DFT results

At the ωB97M-V/SMD//B3LYP-D4 with 12 explicit outer waters level, the aqueous complexation reaction Cu(H$_{2}$O)$_{4}$⁺ + CHO$_{2}$⁻ = Cu(CHO$_{2}$)(H$_{2}$O)$_{3}$⁰ + H$_{2}$O (ligand, in any protonation state: formate) (remark: this method missed its lab check; the method's mean absolute error on like measurements is 1.8 log units) shows a log K for binding at 25 °C of 1.8 and a standard Gibbs energy of reaction (Δ$_{r}$G°) at 25 °C of -10.0 kJ mol⁻¹. According to HSE06 on r²SCAN geometries, an In atom (neighbours O at 2.09, 2.10, 2.13, 2.14 and 2.15 Å; nearest metal Ga at 3.30 Å; 5.22 Å from the defect) at an O vacancy (charge +1; the missing O was bonded to 1 In, 1 Ga and 2 Zn; nearest metals Zn at 2.1 Å, Zn at 2.1 Å, In at 2.5 Å, Ga at 2.9 Å and Ga at 3.2 Å) in a-In–Ga–Zn–O with cation ratio In:Ga:Zn = 3:1:2 (remark: a learned potential made the glass; it may ionize in a larger cell; this form is never the stable one in HSE06) has a l = 0 component of the spin population in the atom's PAW augmentation sphere of 0.006 electrons, an atomic p spin population (PAW sphere) of 0.001 electrons and an atomic d spin population ρ$_{d}$ within the PAW radius of 0.001 electrons. According to r²SCAN+rVV10//rev-vdW-DF2, H loss from SiH$_{2}$CH$_{3}$* to give SiHCH$_{3}$* and H* on the Si-terminated (210) facet of TiSi (axis convention b < c < a) (remark: not checked against measurements) has a reaction energy with each species adsorbed separately of 0.16 eV. At the rev-vdW-DF2 level, an ordered monolayer of the carboxylic acid C5H10O2 (R-COOH → RCOO* + H*, R = butyl, H* on a surface anion) on bare monoclinic WO3(001) (1.84 molecules per nm², 1 per cell) (remark: this kind of calculation missed its lab check; protons moved, so the layer isn't quite the equation's product) shows a SAM thickness (uncoated surface's top atom to molecules' top atom, H atoms excluded) of 2.3 Å.